DFT results

crystal & case & functional & remark & activation energy of the forward reaction [eV] & back-reaction barrier, E$_{b}$,rev [eV] & energy of reaction (final minus initial state) [eV] \\
\hline
O vacancy near the interface of HfO$_{2}$/SiO$_{2}$ on Si(001) & 1.1 Å into the amorphous SiO2 from interface 1, the upper (001) face of Si against SiO2, total charge 0, reaction: Si-Si + HF → Si-F + H-Si & HISS & one path at one site in one model; may include a change elsewhere in the stack; not checked against measurements & 0.91 & 3.98 & -3.06 \\